Calculated properties

Na₂TiF₆ (space group Fddd), ion: Na, by: vacancy by the learned potential PET-MAD (on structures that it relaxed and DFT didn't) → E_m for Na vacancy migration (ML potential) 0.06 eV, MLIP migration energy for three-dimensional vacancy-mediated Na diffusion 0.18 eV
Na₂NiMnO₄ (space group P2/c), ion: Na, by: vacancy by the learned potential PET-OMat (on structures that it relaxed and DFT didn't) → E_m for Na vacancy migration (ML potential) 0.85 eV
Na₂CdSe₂ (space group Pbcn), ion: Na, by: vacancy, directions: 1 by a learned potential (on structures that it relaxed and DFT didn't) → E_m for Na vacancy migration (ML potential) 0.03 eV
Na3Zr2Sn2N5 (space group P3m1), ion: Na, by: vacancy by the learned potential PET-MAD (on structures that it relaxed and DFT didn't) → E_m for Na vacancy migration (ML potential) 0.15 eV